DFT results

Crystal  Case  Theory  Remark  Result
AbA/BcB/CaC/AbA/BcB-stacked 5L MoS2  anion positions in capital letters, lowest atomic plane first  r²SCAN+rVV10  not checked against measurements  valence band maximum relative to the vacuum above (at Γ) -5.605 eV; share of the valence band maximum on layer 1 from the bottom 1 %; share of the valence band maximum on layer 2 from the bottom 9 %; share of the valence band maximum on layer 3 from the bottom 30 %; share of the valence band maximum on layer 4 from the bottom 44 %; share of the valence band maximum on layer 5 from the bottom 16 %
a 6-layer stack of BN in Ab Bc Ab Bc Ab Bc stacking  sites lettered from the bottom, anions in capitals  optB86b-vdW  not checked against measurements  valence band maximum relative to the vacuum above -5.867 eV; conduction band minimum relative to the vacuum above -1.564 eV
AbC/AcB structure of antiparallel (AP) bilayer HfS2  at 8 GPa vertical pressure, sites listed from the bottom up, capitals for anions  rev-vdW-DF2  not checked against measurements  valence band maximum relative to the vacuum above -6.429 eV; conduction band minimum relative to the vacuum above -5.350 eV
a 4-layer stack of H-MoTe2 in AbA BcB AbA BcB stacking  sites lettered from the bottom, anions in capitals  DFT (LDA)  not checked against measurements  valence band maximum relative to the vacuum above -5.037 eV; conduction band minimum relative to the vacuum above -4.234 eV
monolayer HfSe2 on a polar monolayer of α-In2Se3-type In2S3  1×1 on 1×1 cells, the polar layer strained to fit, the polar layer's dipole away from HfSe2, which lies on its sixfold side  optB86b-vdW  not checked against measurements; rough, as the gap is nearly or fully closed  valence band maximum relative to the vacuum above -5.625 eV; conduction band minimum relative to the vacuum above -5.568 eV
single WSe2 sheet on a polar monolayer In2S3 substrate of the α-In2Se3 structure type  2×2/√3×√3 stacking, 30° rotation, mismatch taken up by the polar layer, its sixfold-coordinated side facing WSe2 and its dipole pointing away  r²SCAN+rVV10  not checked against measurements; rough, as the gap is nearly or fully closed  valence band maximum relative to the vacuum above (at K in the supercell's folded zone) -5.348 eV; share of the valence band maximum on layer 1 from the bottom 0.00 %; share of the valence band maximum on layer 2 from the bottom 100 %; conduction band minimum relative to the vacuum above (at Γ in the supercell's folded zone) -5.330 eV; share of the conduction band minimum on layer 1 from the bottom 73 %; share of the conduction band minimum on layer 2 from the bottom 27 %
SnSe2 (top)/ZrSe2 (bottom) bilayer with antiparallel alignment and AbC AcB stacking  anion positions in capital letters, lowest plane first, strained to remove the lattice mismatch  HSE06 on r²SCAN+rVV10 geometries  not checked against measurements  valence band maximum relative to the vacuum above (at Γ) -6.196 eV; share of the valence band maximum on layer 1 from the bottom 99 %; share of the valence band maximum on layer 2 from the bottom 1 %; conduction band minimum relative to the vacuum above (at M) -5.062 eV; share of the conduction band minimum on layer 1 from the bottom 1 %; share of the conduction band minimum on layer 2 from the bottom 99 %
4-layer stack of InSe in AbbA BccB CbbC AccA stacking  anion positions in capital letters, lowest atomic plane first  optB86b-vdW  not checked against measurements  valence band maximum relative to the vacuum above -5.614 eV; conduction band minimum relative to the vacuum above -4.931 eV
a bilayer of α-In2Se3 (fourfold side up) on α-In2Se3 (fourfold side down) in AbBcA BaCcB stacking  under a vertical pressure of 1 GPa, sites lettered from the bottom, anions in capitals  r²SCAN+rVV10  not checked against measurements; a layer's own planes slip at some shifts, so it may keep its form only by symmetry  valence band maximum relative to the vacuum above (at 0.38 of the way from Γ to K) -5.225 eV; share of the valence band maximum on layer 1 from the bottom 51 %; share of the valence band maximum on layer 2 from the bottom 49 %; conduction band minimum relative to the vacuum above (at Γ) -4.261 eV; share of the conduction band minimum on layer 1 from the bottom 48 %; share of the conduction band minimum on layer 2 from the bottom 52 %
bilayer of H-MoSTe (Te-Mo-S from the bottom) on WSe2 in AbA BcB stacking  anion positions in capital letters, lowest plane first, strained to remove the lattice mismatch  optB86b-vdW  not checked against measurements  valence band maximum relative to the vacuum above -6.125 eV; conduction band minimum relative to the vacuum above -5.187 eV
PtSe2/CuInP2Se6 heterostructure (monolayer on polar monolayer)  polar layer strained into a √3×√3 on 1×1 coincidence cell at 30° rotation, with both its copper side and its dipole facing PtSe2  HSE06 on r²SCAN+rVV10 geometries  not checked against measurements  valence band maximum relative to the vacuum above (at Γ in the supercell's folded zone) -6.110 eV; share of the valence band maximum on layer 1 from the bottom 4 %; share of the valence band maximum on layer 2 from the bottom 96 %; conduction band minimum relative to the vacuum above (at 0.71 of the way from Γ to K in the supercell's folded zone) -4.174 eV; share of the conduction band minimum on layer 1 from the bottom 6 %; share of the conduction band minimum on layer 2 from the bottom 94 %
AbA BcB-stacked MoSe2 bilayer at 0° twist  at 1 GPa vertical pressure, sites listed from the bottom up, capitals for anions  rev-vdW-DF2  not checked against measurements  valence band maximum relative to the vacuum above -5.294 eV; conduction band minimum relative to the vacuum above -4.210 eV
stack of MoSe2, WSe2 and WSe2 (bottom to top) in AbA BaB CbC stacking  anion positions in capital letters, lowest plane first, strained to remove the lattice mismatch  rev-vdW-DF2 with spin-orbit coupling  not checked against measurements  valence band maximum relative to the vacuum above (at K) -5.044 eV; share of the valence band maximum on layer 1 from the bottom 2 %; share of the valence band maximum on layer 2 from the bottom 97 %; share of the valence band maximum on layer 3 from the bottom 1 %; conduction band minimum relative to the vacuum above (at 0.56 of the way from Γ to K) -4.084 eV; share of the conduction band minimum on layer 1 from the bottom 40 %
WSe2 (bottom)/WSSe (top) bilayer with stacking sequence AbA BcB and S-W-Se planes in ascending order  anion positions in capital letters, lowest plane first, strained to remove the lattice mismatch  optB86b-vdW  not checked against measurements  valence band maximum relative to the vacuum above -4.659 eV; conduction band minimum relative to the vacuum above -3.628 eV
bilayer of α-In2Se3-type Ga2S3 (fourfold side up) on α-In2Se3-type Ga2S3 (fourfold side down) in AbBcA CaBbC stacking  anion positions in capital letters, lowest atomic plane first  HSE06 on r²SCAN+rVV10 geometries  not checked against measurements  valence band maximum relative to the vacuum above (at 0.31 of the way from Γ to M) -5.818 eV; share of the valence band maximum on layer 1 from the bottom 50 %; share of the valence band maximum on layer 2 from the bottom 50 %; conduction band minimum relative to the vacuum above (at M) -3.220 eV; share of the conduction band minimum on layer 1 from the bottom 50 %; share of the conduction band minimum on layer 2 from the bottom 50 %
bilayer of α-In2Se3-type In2S3 (fourfold side up) on α-In2Se3-type In2S3 (fourfold side down) in AbBcA BcAaB stacking  anion positions in capital letters, lowest atomic plane first  DFT (LDA)  not checked against measurements  valence band maximum relative to the vacuum above -5.430 eV; conduction band minimum relative to the vacuum above -4.619 eV
a bilayer of H-WSTe (Te-W-S from the bottom) on WSe2 in AbA BcB stacking  sites lettered from the bottom, anions in capitals, strained to a common lattice  optB86b-vdW  not checked against measurements  valence band maximum relative to the vacuum above -5.968 eV; conduction band minimum relative to the vacuum above -5.094 eV
a 5-layer stack of WS2 in AbA BcB AbA BcB CbC stacking  sites lettered from the bottom, anions in capitals  r²SCAN+rVV10  not checked against measurements  valence band maximum relative to the vacuum above (at Γ) -5.343 eV; share of the valence band maximum on layer 1 from the bottom 6 %; share of the valence band maximum on layer 2 from the bottom 26 %; share of the valence band maximum on layer 3 from the bottom 35 %; share of the valence band maximum on layer 4 from the bottom 27 %; share of the valence band maximum on layer 5 from the bottom 6 %
two-dimensional GeSe monolayer with the SnS-type lattice  ε_biaxial = -4%, optimised from a polar initial guess  DFT (r2SCAN)  not checked against measurements  valence band maximum relative to the vacuum above -4.586 eV; conduction band minimum relative to the vacuum above -3.482 eV
single SnS2 sheet on a polar monolayer Ga2S3 substrate of the α-In2Se3 structure type  1×1/1×1 stacking, polar layer strained to match, polarization pointing toward SnS2 on its tetrahedral side  HSE06 on r²SCAN+rVV10 geometries  not checked against measurements  valence band maximum relative to the vacuum above (at 0.33 of the way from Γ to M) -6.028 eV; share of the valence band maximum on layer 1 from the bottom 100 %; share of the valence band maximum on layer 2 from the bottom 0.00 %; conduction band minimum relative to the vacuum above (at M) -4.936 eV; share of the conduction band minimum on layer 1 from the bottom 2 %; share of the conduction band minimum on layer 2 from the bottom 98 %
bilayer of WSSe (Se-W-S from the bottom) on MoSSe (Se-Mo-S from the bottom) in AbA BcB stacking  anion positions in capital letters, lowest plane first, strained to remove the lattice mismatch  DFT (LDA)  not checked against measurements  valence band maximum relative to the vacuum above -5.957 eV; conduction band minimum relative to the vacuum above -5.161 eV
PtS2 (top)/HfS2 (bottom) bilayer with antiparallel alignment and AbC BaC stacking  anion positions in capital letters, lowest plane first, strained to remove the lattice mismatch  HSE06 on r²SCAN+rVV10 geometries  not checked against measurements  valence band maximum relative to the vacuum above (at 0.27 of the way from Γ to K) -6.891 eV; share of the valence band maximum on layer 1 from the bottom 22 %; share of the valence band maximum on layer 2 from the bottom 78 %; conduction band minimum relative to the vacuum above (at M) -5.159 eV; share of the conduction band minimum on layer 1 from the bottom 99 %; share of the conduction band minimum on layer 2 from the bottom 1 %
MoSSe on WSe2 (bilayer, AbA CbC, S-Mo-Se bottom to top)  anion positions in capital letters, lowest plane first, strained to remove the lattice mismatch  rev-vdW-DF2  not checked against measurements  valence band maximum relative to the vacuum above -4.697 eV; conduction band minimum relative to the vacuum above -4.020 eV
AbC/AcB structure of antiparallel (AP) bilayer HfSe2  at 2 GPa vertical pressure, sites listed from the bottom up, capitals for anions  HSE06 on r²SCAN+rVV10 geometries  not checked against measurements  valence band maximum relative to the vacuum above (at Γ) -6.026 eV; share of the valence band maximum on layer 1 from the bottom 70 %; share of the valence band maximum on layer 2 from the bottom 30 %; conduction band minimum relative to the vacuum above (at M) -4.811 eV; share of the conduction band minimum on layer 1 from the bottom 20 %; share of the conduction band minimum on layer 2 from the bottom 80 %
bilayer of WSSe (Se-W-S from the bottom) on WSSe (S-W-Se from the bottom) in AbA CbC stacking  anion positions in capital letters, lowest atomic plane first  HSE06 on r²SCAN+rVV10 geometries  not checked against measurements  valence band maximum relative to the vacuum above (at Γ) -6.083 eV; share of the valence band maximum on layer 1 from the bottom 50 %; share of the valence band maximum on layer 2 from the bottom 50 %; conduction band minimum relative to the vacuum above (at K) -4.008 eV; share of the conduction band minimum on layer 1 from the bottom 50 %; share of the conduction band minimum on layer 2 from the bottom 50 %
a stack of MoS2, MoS2 and WS2 (bottom to top) in AbA CaC AcA stacking  sites lettered from the bottom, anions in capitals, strained to a common lattice  r²SCAN+rVV10  not checked against measurements  valence band maximum relative to the vacuum above (at Γ) -5.517 eV; share of the valence band maximum on layer 1 from the bottom 19 %; share of the valence band maximum on layer 2 from the bottom 52 %; share of the valence band maximum on layer 3 from the bottom 29 %; conduction band minimum relative to the vacuum above (at K) -4.359 eV; share of the conduction band minimum on layer 1 from the bottom 0.00 %
NbOI2-structured NbOI2 in the monolayer limit  at +2% strain along the metal-oxygen chain axis with the other axis held, relaxed from a polar start  DFT (r2SCAN)  not checked against measurements  valence band maximum relative to the vacuum above -5.526 eV; conduction band minimum relative to the vacuum above -4.203 eV
vdW heterojunction of 1L SnSe2 on 1L GaSe with antiparallel AbbA-CbA stacking order  anion positions in capital letters, lowest plane first, strained to remove the lattice mismatch  HSE06 on r²SCAN+rVV10 geometries  not checked against measurements  valence band maximum relative to the vacuum above (at 0.21 of the way from Γ to K) -6.175 eV; share of the valence band maximum on layer 1 from the bottom 85 %; share of the valence band maximum on layer 2 from the bottom 15 %; conduction band minimum relative to the vacuum above (at M) -5.015 eV; share of the conduction band minimum on layer 1 from the bottom 3 %; share of the conduction band minimum on layer 2 from the bottom 97 %
antiparallel bilayer of MoSi2N4 in AbBcBbA BaAcAaB stacking  anion positions in capital letters, lowest atomic plane first  r²SCAN+rVV10  not checked against measurements  valence band maximum relative to the vacuum above (at Γ) -5.418 eV; share of the valence band maximum on layer 1 from the bottom 50 %; share of the valence band maximum on layer 2 from the bottom 50 %; conduction band minimum relative to the vacuum above (at K) -3.560 eV; share of the conduction band minimum on layer 1 from the bottom 50 %; share of the conduction band minimum on layer 2 from the bottom 50 %
a bilayer of PtSSe (S-Pt-Se from the bottom) on H-MoTe2 in AbA BcA stacking  sites lettered from the bottom, anions in capitals, strained to a common lattice  optB86b-vdW  not checked against measurements  valence band maximum relative to the vacuum above -4.858 eV; conduction band minimum relative to the vacuum above -4.275 eV
4-layer stack of WSi2N4 in AbBcBbA BcCaCcB CaAbAaC AbBcBbA stacking  anion positions in capital letters, lowest atomic plane first  rev-vdW-DF2 with spin-orbit coupling  not checked against measurements  valence band maximum relative to the vacuum above (at Γ) -4.940 eV; share of the valence band maximum on layer 1 from the bottom 90 %; share of the valence band maximum on layer 2 from the bottom 10 %; share of the valence band maximum on layer 3 from the bottom 0.00 %; share of the valence band maximum on layer 4 from the bottom 0.00 %; conduction band minimum relative to the vacuum above (at K) -3.319 eV
5-layer stack of WSe2 in AbA BcB CbC AcA CbC stacking  anion positions in capital letters, lowest atomic plane first  rev-vdW-DF2 with spin-orbit coupling  not checked against measurements  valence band maximum relative to the vacuum above (at Γ) -5.049 eV; share of the valence band maximum on layer 1 from the bottom 6 %; share of the valence band maximum on layer 2 from the bottom 31 %; share of the valence band maximum on layer 3 from the bottom 40 %; share of the valence band maximum on layer 4 from the bottom 20 %; share of the valence band maximum on layer 5 from the bottom 4 %